DFT results

Q: What does HSE06 give for Au3PS4 [I-42m]?
A: The theoretical band gap Eg is 0.75 eV.

Task: estimate the rVV10 result for MnFe4Co2Ni [I4/mmm].
Answer: N(E) within ~0.2 eV of EF 1.038 states/eV per atom, spin polarisation in the vicinity of the Fermi level -29.43 %, max. atomic spin moment ms 2.661 μ_B, E_MCA (positive: easy axis, negative: easy plane) 0.010 meV atom⁻¹, magnetocrystalline anisotropy energy per unit volume (positive values favor an easy axis) 0.133 MJ/m³ and orbital part of the moment on the most strongly magnetic element 0.056 μ_B

Q: What does GW (G₀W₀@r2SCAN) give for Cs4Cu2PSb [Amm2]?
A: The theoretical band gap Eg is 1.79 eV.

Task: estimate the TASK result for copper(II) hexafluorozirconate [P2/c].
Answer: magnetic moment per atom 0.12 μB/atom

Task: estimate the LDA result for L12 TiPd3 [Pm-3m] (-1.2% biaxial strain in the (111) plane).
Answer: strain energy per atom 6.022 meV atom⁻¹ and average in-plane normal stress (+ tensile, − compressive) -5.880 GPa

Task: estimate the r2SCAN result for Cu2CdSiTe4 [Fmm2].
Answer: energy at which optical absorption first reaches 10 per micrometre 1.655 eV, R at 589 nm 31.27 %, n at 589 nm 3.250, extinction coefficient k at 589 nm 0.924, n at 193 nm 1.681 and extinction coefficient k at 193 nm 2.043

Q: What does mBEEF give for In2Al2PAs3 [Cmm2]?
A: The theoretical minimum vertical band gap is 1.435 eV.

Task: estimate the rigid-ion Morse (force field) result for SrZrO3 [Pnma] (+2.4% uniaxial strain along [100], other dimensions held).
Answer: strain energy per atom 6.620 meV atom⁻¹ and axial stress under uniaxial loading (tensile positive) 6.201 GPa

Q: What does M06-HF give for carbon dioxide [Cmce]?
A: The theoretical band gap Eg is 14.91 eV.

Task: estimate the HSE06 result for Au3Pd [I4/mmm] (on the lattice of Au3Cu).
Answer: bulk modulus K 184 GPa

Task: estimate the GW (G₀W₀@HSE06) result for LiAs3O8 [C2/m] (+3% biaxial strain in the (001) plane, other dimensions held).
Answer: theoretical band gap Eg 4.11 eV

Q: What does r2SCAN+D3(BJ) give for TaW2ReS8 [Cm] (-1% uniaxial strain along [001])?
A: The largest S–ligand distance in the first coordination shell is 2.439 Å and the mean transverse strain ε_trans is 0.200 %.

Q: What does HSE06+D3(BJ) give for C4N5Se3 [P-1] (+2% biaxial strain in the (001) plane)?
A: The theoretical band gap Eg is 0.00 eV.

Task: estimate the revTPSS result for Hf4Si2CP [P-3m1].
Answer: E_f -0.88 eV atom⁻¹

Q: What does HSE06 give for Al5GaN5As [P1] (+2.4% biaxial strain in the (001) plane, other dimensions held)?
A: The theoretical band gap Eg is 1.63 eV.

Q: What does HSE06 give for Rb2CaMgSb2 [P-4m2]?
A: The theoretical minimum vertical band gap is 1.814 eV.